DFT results

A substitutional Be impurity at the B site neighboring a N vacancy (Be_B–V_N) in h-BN (at the measured lattice, charge -2) was studied in DFT-r2SCAN, where its ⟨q_Bader⟩ over 2 B atoms at 1.6 Å from the defect centre equals 0.89 e, its ⟨q_Bader⟩ over 2 N atoms at 2.0 Å from the defect centre equals -2.25 e, its ⟨q_Bader⟩ over 2 N atoms at 2.5 Å from the defect centre equals -2.20 e, its ⟨q_Bader⟩ over 2 B atoms at 2.6 Å from the defect centre equals 2.20 e, its ⟨q_Bader⟩ over 2 N atoms at 3.0 Å from the defect centre equals -2.23 e and its ⟨q_Bader⟩ over 2 B atoms at 3.2 Å from the defect centre equals 2.21 e. Within r2SCAN on r2SCAN+rVV10 geometries, a B atom (in C4H10BO2; bonded to 2 O, and to O of the surface) of the adsorbed product of the step O-H* + B(OEt)3 → O-B(OEt)2* + EtOH on α-cristobalite SiO2(101) with 4.9 single silanols per nm² (coverage 0.61 per nm²) (remark: the product may have lower forms) is found to have a Bader charge on B in the ground state of 2.37 e, a q_Bader(B) with the core hole (hole charge included) of 2.13 e and a screening electrons gained by the adsorbate with the core hole (Bader count, which overstates charge transfer) of 0.40.